DFT results

crystal	case	method	remark	result
a 4-atom Co cluster on Ru(0001)	lowest flat-lying form	r2SCAN+rVV10	the program warned about an electronic state	closest Co···Co contact within the cluster 2.52 angstrom; minimum distance to surface Ru atoms 2.42 angstrom; total Bader charge of the cluster 0.58 e; Σm_Hirshfeld over the cluster atoms (spin only) 8.3 μB; adhesion energy of the cluster to the support, without cluster relaxation energy (positive = attractive) 10.70 eV
a 5-atom Co cluster on bare MgO(100)	lowest flat-lying form	r2SCAN+rVV10	the flat form isn't level	closest Co···Co contact within the cluster 2.20 angstrom; minimum distance to surface O atoms 1.96 angstrom; total Bader charge of the cluster -0.31 e; Σm_Hirshfeld over the cluster atoms (spin only) 10.9 μB; adhesion energy of the cluster to the support, without cluster relaxation energy (positive = attractive) 3.82 eV
Co_5 cluster on monolayer WS2	lowest flat-lying form	r2SCAN+rVV10	the flat form isn't level	closest Co···Co contact within the cluster 2.27 angstrom; minimum distance to surface S atoms 2.06 angstrom; total Bader charge of the cluster 1.09 e; Σm_Hirshfeld over the cluster atoms (spin only) 9.1 μB; adhesion energy of the cluster to the support, without cluster relaxation energy (positive = attractive) 3.84 eV
adsorbed Co cluster of size n = 5 on Rh(111)	lowest heaped or upright form	DFT (PBEsol)	-	closest Co···Co contact within the cluster 2.28 angstrom; minimum distance to surface Rh atoms 2.37 angstrom; total Bader charge of the cluster 0.82 e; Σm_Hirshfeld over the cluster atoms (spin only) 10.1 μB; adhesion energy of the cluster to the support, without cluster relaxation energy (positive = attractive) 10.49 eV
cluster of 3 Co atoms on a single layer of 1T-HfS2	lowest heaped or upright form	r2SCAN+rVV10	-	closest Co···Co contact within the cluster 2.26 angstrom; minimum distance to surface S atoms 2.16 angstrom; total Bader charge of the cluster 0.75 e; Σm_Hirshfeld over the cluster atoms (spin only) 5.5 μB; adhesion energy of the cluster to the support, without cluster relaxation energy (positive = attractive) 4.70 eV
a 2-atom Co cluster on θ-TaN(0001), with a full layer of NH in the places of the next N	lowest flat-lying form	DFT (PBEsol)	an idealized termination	closest Co···Co contact within the cluster 2.17 angstrom; minimum distance to surface N atoms 1.89 angstrom; total Bader charge of the cluster 0.91 e; Σm_Hirshfeld over the cluster atoms (spin only) 3.9 μB; adhesion energy of the cluster to the support, without cluster relaxation energy (positive = attractive) 2.86 eV
a 6-atom Co cluster on monolayer MoSe2	lowest flat-lying form	r2SCAN+rVV10	the flat form isn't level	closest Co···Co contact within the cluster 2.29 angstrom; minimum distance to surface Se atoms 2.28 angstrom; total Bader charge of the cluster 0.88 e; Σm_Hirshfeld over the cluster atoms (spin only) 12.2 μB; adhesion energy of the cluster to the support, without cluster relaxation energy (positive = attractive) 4.29 eV
adsorbed Co cluster of size n = 4 on Al(111)	lowest flat-lying form	r2SCAN+rVV10	-	closest Co···Co contact within the cluster 2.36 angstrom; minimum distance to surface Al atoms 2.36 angstrom; Σm_Hirshfeld over the cluster atoms (spin only) 6.8 μB; adhesion energy of the cluster to the support, without cluster relaxation energy (positive = attractive) 8.24 eV
a 2-atom Co cluster on bare InP(110)	lowest form found, including any reaction with the surface	r2SCAN+rVV10	an atom lies within the surface; it reacts with the surface, and a lower structure may well be missing	closest Co···Co contact within the cluster 2.50 angstrom; minimum distance to surface P atoms 2.13 angstrom; total Bader charge of the cluster 0.34 e; Σm_Hirshfeld over the cluster atoms (spin only) 1.9 μB; adhesion energy of the cluster to the support, without cluster relaxation energy (positive = attractive) 5.71 eV
adsorbed Co cluster of size n = 6 on Mo(110)	lowest heaped or upright form	r2SCAN+rVV10	-	closest Co···Co contact within the cluster 2.29 angstrom; minimum distance to surface Mo atoms 2.40 angstrom; total Bader charge of the cluster -0.96 e; Σm_Hirshfeld over the cluster atoms (spin only) 11.2 μB; adhesion energy of the cluster to the support, without cluster relaxation energy (positive = attractive) 14.45 eV
a 3-atom Co cluster on bare GaAs(110)	lowest form found, including any reaction with the surface	r2SCAN+rVV10	an atom lies within the surface; it reacts with the surface, and a lower structure may well be missing; its magnetic state differs between methods	closest Co···Co contact within the cluster 2.37 angstrom; minimum distance to surface Ga atoms 2.35 angstrom; total Bader charge of the cluster 0.64 e; Σm_Hirshfeld over the cluster atoms (spin only) 5.0 μB; adhesion energy of the cluster to the support, without cluster relaxation energy (positive = attractive) 7.10 eV
3-atom Co cluster on bare β-Si3N4(0001)	lowest heaped or upright form	r2SCAN+rVV10	the surface is metastable, as it has a lower form	closest Co···Co contact within the cluster 2.15 angstrom; minimum distance to surface N atoms 1.95 angstrom; total Bader charge of the cluster 1.04 e; Σm_Hirshfeld over the cluster atoms (spin only) 7.0 μB; adhesion energy of the cluster to the support, without cluster relaxation energy (positive = attractive) 6.38 eV
Co_6 on bare Si(100)-p(2×2) with tilted (buckled) dimers	lowest heaped or upright form	r2SCAN+rVV10	an atom lies within the surface	closest Co···Co contact within the cluster 2.35 angstrom; minimum distance to surface Si atoms 2.25 angstrom; total Bader charge of the cluster -0.72 e; Σm_Hirshfeld over the cluster atoms (spin only) 7.9 μB; adhesion energy of the cluster to the support, without cluster relaxation energy (positive = attractive) 14.71 eV